Computed values

According to hybrid DFT (HSE06), Ti2PdSi2 (space group Immm) has a bulk modulus B0 of 170 GPa.
At the DFT (r2SCAN) level, AgMg2GaO4 (space group I-42m) shows a calculated direct band gap of 1.856 eV.
At the r²SCAN+rVV10 level, Mo3Co3Al2 (space group R32) (at 8 GPa) shows a calculated band gap of 0.00 eV.
At the r²SCAN+rVV10 level, Pb5Au2O8 (space group I4/mmm) (same cell size and shape as Ba5Au2O8) (remark: doubtful: the gap is so narrow that the bands may be crossed or inverted) shows a calculated band gap of 0.12 eV.
According to HISS, A15 Nb3Au ((111) plane strained biaxially by +3%, remaining dimensions unchanged) has a density of electronic states g(E) within roughly 0.2 eV on either side of the Fermi level of 1.069 states/eV per atom, a total energy per atom referenced to zero strain of 40.47 meV/atom and an average in-plane stress (tensile positive) of 11.63 GPa.
At the DFT-PBEsol level, ZrRh2Ga (space group I4/mmm) (remark: doubtful) shows an isotropically averaged Drude plasma energy of 4.760 eV, a basal-plane Drude plasma energy ħω_p of 1.881 eV and a resistivity–mean free path product in the basal plane of 87.58 10⁻¹⁶ Ω m².
According to HSE12s, Ag2CuAl3 (space group Cmmm) has a V/N of 15.9 A^3/atom.
According to PBEsol+U, Ba2ZrMnO6 (space group Fm-3m) (remark: not the ground state) has a largest atomic spin magnetic moment of 3.014 Bohr magnetons.
At the rSCAN level, A15 Cr3Si (-2.4% isotropic strain within the (110) plane) shows a calculated band gap of 0.00 eV. Experiment gives unstrained Cr3Si (A15, Pm-3n) a band gap of 0 eV (metallic, no gap).
At the hybrid DFT (HSE06) level, AlGeS2 (space group R-3m) (same cell size and shape as AlSnS2) shows a calculated band gap of 0.00 eV.
At the DFT (LDA) level, AlGa2NAs2 (space group Imm2) (+2.25% uniaxial strain along [100]) shows a total energy per atom referenced to zero strain of 4.144 meV/atom and a tension-positive uniaxial stress of 3.371 GPa.
According to M08-HX, InAl4P4Sb (space group R3m) (uniaxial [11-20] strain of -3%) has a calculated band gap of 2.45 eV.
At the hybrid DFT (HSE06) level, GaY2BP4 (space group Pm) shows a V/N of 19.3 A^3/atom.
At the rev-vdW-DF2 level, Mo3S4Se2 (space group P3m1) shows a density of electronic states g(E) within roughly 0.2 eV on either side of the Fermi level of 0.420 states/eV per atom.
According to AM05, Zr2CrN (space group P-3m1) has a magnetization M of 0.00 μB per atom.
According to HISS, BaSrS2O6 (space group R-3) has an average electron effective mass of 1.53 m0.
According to hybrid DFT (HSE06), AlVO4 (space group F-43m) (3 GPa) has a calculated direct band gap of 5.380 eV.
At the hybrid DFT (HSE06) level, Tl3NbO4 (space group Imm2) shows a calculated band gap of 3.35 eV.
At the DFT (r2SCAN) level, Be4SeO3 (space group P-43m) shows a mass density of 3.691 g/cc, a mean distance to the closest neighbouring atom of 1.787 Å, an a of 4.186 Å, a mean Se–neighbor distance (4 nearest neighbors) of 2.022 Å and a mean O–neighbor distance (4 nearest neighbors) of 1.754 Å.
According to PBE0, Cs2Pt (space group Fm-3m) has a calculated direct band gap of 2.775 eV.
At the MS2 level, A15 W (+1.2% isotropic strain within the (110) plane) shows a density of electronic states g(E) within roughly 0.2 eV on either side of the Fermi level of 0.311 states/eV per atom.
At the DD-RSH-CAM level, Ba2CdO3 (space group C2/c) shows a calculated band gap of 4.61 eV.
At the DFT (r2SCAN) level, RuTe2 (space group Pa-3) (2 GPa) shows a calculated direct band gap of 0.481 eV.
According to DFT (r2SCAN), CsRbBr2 (space group P4/mmm) has a V/N of 37.9 A^3/atom.
At the evGW0@r²SCAN level, Sc2InGaN4 (space group P3m1) (+1.6% uniaxial strain along [0001], other dimensions held) shows a calculated band gap of 2.44 eV.
At the HSE06+D3(BJ) level, SeF4 (space group P21) (0.5 GPa) (remark: doubtful: it relaxed to a cell whose proportions differ from the given one's by over 8%) shows a minimum optical phonon frequency ω_min at the Γ point (imaginary modes negative) of 31.06 cm^-1.
According to DFT-PBEsol, SrMg5Te6 (space group C2/m) (remark: without LO-TO splitting) has an ω_max(Γ) of 268 cm^-1.
At the MS0 level, TiWCu (space group I4mm) (same cell size and shape as TiWAl) shows a density of electronic states g(E) within roughly 0.2 eV on either side of the Fermi level of 0.924 states/eV per atom and an average vF of 2.998 10⁵ m/s.
At the DFT (r2SCAN) level, GaAl2N3 (space group P63mc) (-0.5% isotropic strain within the (0001) plane) shows an a of 3.116 Å, a unit cell dimension c of 15.21 Å, a mass density of 4.303 g/cc, a mean distance to the closest neighbouring atom of 1.897 Å, a shortest Al nearest-neighbour distance of 1.891 Å and a longest center-to-vertex distance in the Al coordination polyhedron of 1.894 Å.
At the DFT (r2SCAN) level, CaMgZnWO6 (space group R3) shows a calculated band gap of 3.54 eV.
According to optB86b-vdW, CuZr2N (space group R3m) has a density of electronic states g(E) within roughly 0.2 eV on either side of the Fermi level of 0.478 states/eV per atom and an average vF of 2.890 10⁵ m/s.
At the DFT-PBEsol level, TiTaVRh (space group F-43m) (remark: without LO-TO splitting) shows an ω_max(Γ) of 258 cm^-1.